DFT results

We ran DFT (PBEsol) on Ti₃OsIr intermetallic (space group I4mm) and found that its shear modulus of elasticity is 107 GPa and its Young's modulus of elasticity is 275 GPa.
When SbO₂F (space group P2₁/c) is calculated with diffusion Monte Carlo on cohesion (with LDA's fixed nodes), the E_coh (DMC) is 4.13 eV/atom.
We ran r2SCAN+rVV10 on silver platinum selenide (Ag₄PtSe₃) (space group C2/c) and found that its ΔEf is -0.17 eV/atom.
When beryllium tungsten oxide (BeWO₄) (space group I4₁/amd) is calculated with DFT (r2SCAN), the atomic volume is 9.0 Å³ per atom.
When gold iridium tungsten selenide (Au₂IrWSe₆) (space group C2/m) is calculated with r2SCAN+rVV10, the net spin moment is 0.00 Bohr magnetons per atom.
When In₂Ge₂Te₅ (space group P2₁/m) is calculated with r2SCAN+rVV10, the net spin moment is 0.00 Bohr magnetons per atom.
We ran r2SCAN+rVV10 on indium aluminum niobium selenide (InAlNbSe₅) (space group C2) and found that its density ρ is 5.00 g/cm3, its decomposition energy (negative if stable) is 52 meV per atom, its cohesive energy Ec is 4.19 eV/atom and its electronic DOS g(EF) is 0.22 per eV per atom.
When SrYMgZr2N5 (space group R3m) is calculated with DFT (r2SCAN), the atomic volume is 13.4 Å³ per atom.